Calculated properties

According to HSE06 on r2SCAN geometries, a Ga atom (bonded to 4 O; 3.89 Å from the defect) at interstitial H (charge -1; as a hydroxyl; nearest metals Zn at 2.5 Å, In at 2.7 Å, Ga at 2.8 Å, In at 2.8 Å and In at 3.0 Å) in amorphous In-Ga-Zn oxide (In:Ga:Zn = 1:3:2) (remark: such values missed their lab check; a learned potential made the glass; metals trap two of the electrons, and in HSE06 such forms are almost never as stable as charge +1; includes a lasting rearrangement of the glass) has a C_Q (e²qQ/h) of ⁷¹Ga of -14.9 MHz.
At the HSE06 on r2SCAN geometries level, a Ga atom (bonded to 4 O; 3.69 Å from the defect) at an O vacancy (charge +2; the missing O was bonded to 3 Ga; nearest metals Ga at 2.1 Å, Ga at 2.4 Å, Ga at 3.0 Å, Ga at 3.2 Å and Ga at 3.5 Å) in amorphous Ga2O3 (remark: such values missed their lab check; a learned potential made the glass; the structure isn't a minimum in HSE06; includes a lasting rearrangement of the glass; the sign means little, as η is near 1) shows a C_Q (e²qQ/h) of ⁷¹Ga of -16.0 MHz.